Calculations on the reaction SiMe2(nOct)(NMe2) → SiMe2(nOct)* + NMe2* (SiMe2(nOct)(NMe2) = (dimethylamino)dimethyl(octyl)silane) on amorphous HfO2 with 6.7 OH per nm² (2.39 nm² cell) with HSE06-D3(BJ)//r2SCAN+rVV10 (remark: r2SCAN+rVV10 missed its lab check on barriers; one patch of a glass that a learned potential made) yield an apparent activation energy relative to the separated reactants of -0.57 eV.

With transition-state theory on ωB97M-V//r2SCAN+rVV10, we obtain for the reaction Mo(CO)3(cht·H)* + H2 → MoH(CO)3* + cht·H2 on methylated amorphous SiO2 (a model of SiOCH), with 2.8 Si-CH3 and 1.4 OH per nm², carrying the product of O-H* + Mo(cht)(CO)3 → O-Mo(CO)3(cht·H)* (1.45 nm² cell, gas at 10 Pa) (remark: not checked against measurements; a higher saddle may lie on the way; one patch of a glass that a learned potential made; the precursor's own reaction is doubtful; the slab may have a lower form; with estimated vibrations) a log10 of the net rate per site in s⁻¹ at 150 °C, ignoring competing reactions of -11.6, a log10 of the net rate per site in s⁻¹ at 250 °C, ignoring competing reactions of -9.0, a log10 of the net rate per site in s⁻¹ at 350 °C, ignoring competing reactions of -7.2 and a log10 of the net rate per site in s⁻¹ at 450 °C, ignoring competing reactions of -5.9.

Calculations on tris(cyclopentadienyl)lanthanum adsorbed on a full inhibitor layer of aniline (bound by aniline → C6H6N* + ½ H2; 2.7 per nm²) on clean W(110) (supercell area of 1.48 nm²) with transition-state theory on r2SCAN+rVV10 (remark: not checked against measurements; with estimated vibrations) yield an Arrhenius activation energy of molecular desorption at 250 °C of 1.39 eV, a base-10 logarithm of the Arrhenius A factor for non-dissociative desorption in s⁻¹ at 250 °C of 19.6, a common logarithm of k$_{des}$ in s⁻¹ for the molecularly adsorbed species leaving intact at 150 °C of 3.0, a common logarithm of k$_{des}$ in s⁻¹ for the molecularly adsorbed species leaving intact at 250 °C of 6.2 and a common logarithm of k$_{des}$ in s⁻¹ for the molecularly adsorbed species leaving intact at 350 °C of 8.3.

Calculations on bis(ethylcyclopentadienyl)ruthenium adsorbed on a full inhibitor layer of 1,3-diisopropylimidazol-2-ylidene (bound by IiPr → C9H15N2* + ½ H2; 1.9 per nm²), less one molecule per cell, on clean Ru(0001) (supercell area of 1.57 nm²) with r2SCAN+rVV10 yield a minimum H(molecule)–Ru(surface) distance of 1.80 Å, a minimum distance between ruthenium atoms of the molecule and surface ruthenium atoms of 2.43 Å, a height of the precursor Ru atom above the topmost heavy atom of the undisturbed layer of -2.0 Å and a Q$_{Bader}$(adsorbate) of -0.34 e.

Calculations on the reaction [C7H8N]* + Ru(EtCp)2 → EtCp* + [C7H8N]Ru(EtCp) (Ru(EtCp)2 = bis(ethylcyclopentadienyl)ruthenium) at a full inhibitor layer of p-toluidine (bound by toluidine → C7H8N* + ½ H2; 5.6 per nm²) on TiN (100), bare (1.78 nm² supercell, gas pressure 10 Pa) with transition-state theory on optB88-vdW//r2SCAN+rVV10 (remark: not checked against measurements; a surface atom is drawn up, over an unknown barrier; an inhibitor lifts off the surface, over an unknown barrier; from a constrained structure, not a true saddle; its electronic state is in doubt; with estimated vibrations) yield a log10(k/s⁻¹) from the adsorbed state at 250 °C of -67.5.